DFT results

With HSE06, we obtain for the (010) surface of CdZn3Te4 (Cm) (8.7 Å film) a mean nearest-neighbor separation of 2.636 Å, a film thickness measured between the outermost atomic centers of 7.306 Å and a separation of the closest pair of atoms of 2.597 Å.
With r2SCAN, we obtain for the (100) face of Hg₅Mn₂ (P4/mbm, No. 127) (9.7 Å thin film) a mean nearest-neighbor separation of 2.849 Å, a film thickness measured between the outermost atomic centers of 9.270 Å and a separation of the closest pair of atoms of 2.781 Å.
Calculations on the (110) face of AlCoIrV (F-43m, No. 216) (4.2 Å thin film) with PBEsol yield a mean nearest-neighbor separation of 2.365 Å, a film thickness measured between the outermost atomic centers of 2.481 Å and a separation of the closest pair of atoms of 2.257 Å.
With r2SCAN, we obtain for the (010) face of double perovskite OsFeCa₂O₆ (11.0 Å thin film) a mean nearest-neighbor separation of 2.000 Å, a film thickness measured between the outermost atomic centers of 10.24 Å and a separation of the closest pair of atoms of 1.783 Å.
With r2SCAN, we obtain for the (101) surface of Ba2Cu3BiO6 (P4/mmm) (3.7 Å film) a mean nearest-neighbor separation of 2.013 Å, a film thickness measured between the outermost atomic centers of 2.444 Å and a separation of the closest pair of atoms of 1.744 Å.
With r2SCAN, we obtain for the (010) face of ZrHf₂CN₂ (Immm, No. 71) (11.4 Å thin film) a mean nearest-neighbor separation of 2.229 Å, a film thickness measured between the outermost atomic centers of 9.236 Å and a separation of the closest pair of atoms of 2.146 Å.
With r2SCAN, we obtain for the (001) face of Au₆RuHf₂ (C2/m, No. 12) (12.4 Å thin film) a mean nearest-neighbor separation of 2.773 Å, a film thickness measured between the outermost atomic centers of 10.53 Å and a separation of the closest pair of atoms of 2.587 Å.
With r2SCAN, we obtain for the (001) face of Hf₂MgS₄ (C2/m, No. 12) (16.4 Å thin film) a mean nearest-neighbor separation of 2.469 Å, a film thickness measured between the outermost atomic centers of 16.28 Å and a separation of the closest pair of atoms of 2.298 Å.